Calculated properties

S on the Si site at the (101) twin boundary in MnP-type NiSi, substitutional at a Si site 0.3 Å from the GB plane, one solute per 1.01 nm²
functional: DFT (r2SCAN)
remark: not checked against measurements
segregation energy from a substitutional site in bulk NiSi (negative if bound): -0.31 eV

S substituting for Ni at the coincidence interface of Pnma NiSi(010) with two sheets of graphene, substituting for Ni 1.1 Å from the interface plane, one solute atom per 1.13 nm², matched at 4:21 surface cells, rotated by 12.6°, graphene strained by 2.4% and 1%
functional: r2SCAN+rVV10
remark: not checked against measurements; an idealized interface, with no sites tried inside the graphene; the solute relaxes over 1 Å off that site
segregation energy from a substitutional site in bulk NiSi (negative if bound): -3.78 eV

Ni substituting for Si at the coincidence interface of Pnma NiSi(010) with Ta-terminated WC-type TaN(0001), substituting on the most compressed Si site, one antisite atom per 1.42 nm², matched at 5:19 surface cells, rotated by 7.4°, TaN strained by 3.5% and -3%
functional: DFT (r2SCAN)
remark: not checked against measurements; an idealized interface, with no sites tried inside the TaN
segregation energy from a substitutional site in bulk NiSi (negative if bound): 0.45 eV